First-principles data

r²SCAN+U and HSE06 gives MnSO3 (manganese sulfite) in R-3 a wavenumber of the most intense infrared band of 845 1/cm, an integrated molar absorption coefficient of the strongest IR band of 1397 km/mol, a sum of infrared (IR) band intensities of 3137 km/mol and a highest longitudinal-optic (LO) polar mode frequency of 992 1/cm.

DFT (r2SCAN) predicts that KAlMo2O8 in P-3m1 has a wavenumber of the most intense infrared band of 873 1/cm, an integrated molar absorption coefficient of the strongest IR band of 4270 km/mol, a sum of infrared (IR) band intensities of 9232 km/mol and a highest longitudinal-optic (LO) polar mode frequency of 1011 1/cm.

DFT (r2SCAN) predicts that Ta2Ni3Se8 in Pbam has a wavenumber of the most intense infrared band of 213 1/cm, an integrated molar absorption coefficient of the strongest IR band of 216 km/mol, a sum of infrared (IR) band intensities of 702 km/mol and a highest longitudinal-optic (LO) polar mode frequency of 308 1/cm.

r²SCAN+rVV10 and r²SCAN predicts that SiP (silicon phosphide) in R-3m has a wavenumber of the most intense infrared band of 485 1/cm, an integrated molar absorption coefficient of the strongest IR band of 365 km/mol, a sum of infrared (IR) band intensities of 379 km/mol and a highest longitudinal-optic (LO) polar mode frequency of 508 1/cm.

DFT (r2SCAN) predicts that Pr(HCO2)3 (praseodymium formate) in R3m has a wavenumber of the most intense infrared band of 1597 1/cm, an integrated molar absorption coefficient of the strongest IR band of 4124 km/mol, a sum of infrared (IR) band intensities of 7284 km/mol and a highest longitudinal-optic (LO) polar mode frequency of 3035 1/cm.

DFT (r2SCAN) predicts that HfTi2Pt4Sb4 in I-42m has a wavenumber of the most intense infrared band of 200 1/cm, an integrated molar absorption coefficient of the strongest IR band of 555 km/mol, a sum of infrared (IR) band intensities of 1754 km/mol and a highest longitudinal-optic (LO) polar mode frequency of 264 1/cm.

r²SCAN+rVV10 and r²SCAN gives Mo3Se2S4 in P-6m2 a wavenumber of the most intense infrared band of 294 1/cm, an integrated molar absorption coefficient of the strongest IR band of 97.6 km/mol, a sum of infrared (IR) band intensities of 180 km/mol and a highest longitudinal-optic (LO) polar mode frequency of 465 1/cm.

DFT (r2SCAN) gives MgZnIn2F6 in Fm-3m a wavenumber of the most intense infrared band of 34 1/cm, an integrated molar absorption coefficient of the strongest IR band of 1353 km/mol, a sum of infrared (IR) band intensities of 3357 km/mol and a highest longitudinal-optic (LO) polar mode frequency of 449 1/cm.

r²SCAN+U and HSE06 gives MgV5O10 in P1 a wavenumber of the most intense infrared band of 548 1/cm, an integrated molar absorption coefficient of the strongest IR band of 3117 km/mol, a sum of infrared (IR) band intensities of 18471 km/mol and a highest longitudinal-optic (LO) polar mode frequency of 841 1/cm.

DFT (r2SCAN) predicts that Cs2SO4 in Pnma has a wavenumber of the most intense infrared band of 1085 1/cm, an integrated molar absorption coefficient of the strongest IR band of 834 km/mol, a sum of infrared (IR) band intensities of 2972 km/mol and a highest longitudinal-optic (LO) polar mode frequency of 1152 1/cm.

DFT (r2SCAN) gives pyrochlore neodymium zirconate a wavenumber of the most intense infrared band of 327 1/cm, an integrated molar absorption coefficient of the strongest IR band of 7331 km/mol, a sum of infrared (IR) band intensities of 13382 km/mol and a highest longitudinal-optic (LO) polar mode frequency of 667 1/cm.

r²SCAN+rVV10 and r²SCAN gives C4H5LiO2 in C2/c a wavenumber of the most intense infrared band of 1577 1/cm, an integrated molar absorption coefficient of the strongest IR band of 658 km/mol, a sum of infrared (IR) band intensities of 2969 km/mol and a highest longitudinal-optic (LO) polar mode frequency of 3158 1/cm.

r²SCAN+rVV10 and r²SCAN predicts that SrAl2Se2S2 in Cccm has a wavenumber of the most intense infrared band of 377 1/cm, an integrated molar absorption coefficient of the strongest IR band of 961 km/mol, a sum of infrared (IR) band intensities of 2510 km/mol and a highest longitudinal-optic (LO) polar mode frequency of 487 1/cm.

DFT (r2SCAN) gives Mg2AlSbO6 in R3 a wavenumber of the most intense infrared band of 460 1/cm, an integrated molar absorption coefficient of the strongest IR band of 1762 km/mol, a sum of infrared (IR) band intensities of 7247 km/mol and a highest longitudinal-optic (LO) polar mode frequency of 793 1/cm.

DFT (r2SCAN) predicts that SnO(SO4) in C2/c has a wavenumber of the most intense infrared band of 1113 1/cm, an integrated molar absorption coefficient of the strongest IR band of 1344 km/mol, a sum of infrared (IR) band intensities of 5117 km/mol and a highest longitudinal-optic (LO) polar mode frequency of 1235 1/cm.

DFT (r2SCAN) predicts that Ba(SCN)Cl in P21/m has a wavenumber of the most intense infrared band of 2113 1/cm, an integrated molar absorption coefficient of the strongest IR band of 1328 km/mol, a sum of infrared (IR) band intensities of 1784 km/mol and a highest longitudinal-optic (LO) polar mode frequency of 2147 1/cm.

DFT (r2SCAN) gives SrLa2WO7 in P21/c a wavenumber of the most intense infrared band of 309 1/cm, an integrated molar absorption coefficient of the strongest IR band of 1898 km/mol, a sum of infrared (IR) band intensities of 11833 km/mol and a highest longitudinal-optic (LO) polar mode frequency of 795 1/cm.

DFT (r2SCAN) gives CaAl2As2O7 in R32 a wavenumber of the most intense infrared band of 703 1/cm, an integrated molar absorption coefficient of the strongest IR band of 2641 km/mol, a sum of infrared (IR) band intensities of 7470 km/mol and a highest longitudinal-optic (LO) polar mode frequency of 1081 1/cm.

DFT (r2SCAN) predicts that SiO2 (silica) in P21/c has a wavenumber of the most intense infrared band of 1087 1/cm, an integrated molar absorption coefficient of the strongest IR band of 575 km/mol, a sum of infrared (IR) band intensities of 2459 km/mol and a highest longitudinal-optic (LO) polar mode frequency of 1255 1/cm.

DFT (r2SCAN) gives double perovskite Sr2NdTaO6 a wavenumber of the most intense infrared band of 256 1/cm, an integrated molar absorption coefficient of the strongest IR band of 1549 km/mol, a sum of infrared (IR) band intensities of 11344 km/mol and a highest longitudinal-optic (LO) polar mode frequency of 678 1/cm.

r²SCAN+U and HSE06 gives Mg14ZnCoO16 in Pmmm a wavenumber of the most intense infrared band of 389 1/cm, an integrated molar absorption coefficient of the strongest IR band of 5638 km/mol, a sum of infrared (IR) band intensities of 19211 km/mol and a highest longitudinal-optic (LO) polar mode frequency of 708 1/cm.

r²SCAN+U and PBEsol+U predicts that Ag2MnTi2S6 in P-31m has a wavenumber of the most intense infrared band of 159 1/cm, an integrated molar absorption coefficient of the strongest IR band of 6581 km/mol, a sum of infrared (IR) band intensities of 10673 km/mol and a highest longitudinal-optic (LO) polar mode frequency of 352 1/cm.

DFT (r2SCAN) gives Ag2ZnAlF7 in Imma a wavenumber of the most intense infrared band of 530 1/cm, an integrated molar absorption coefficient of the strongest IR band of 450 km/mol, a sum of infrared (IR) band intensities of 2838 km/mol and a highest longitudinal-optic (LO) polar mode frequency of 681 1/cm.

DFT (r2SCAN) predicts that BaZrO3 (barium zirconate) in R-3c has a wavenumber of the most intense infrared band of 198 1/cm, an integrated molar absorption coefficient of the strongest IR band of 2196 km/mol, a sum of infrared (IR) band intensities of 6862 km/mol and a highest longitudinal-optic (LO) polar mode frequency of 691 1/cm.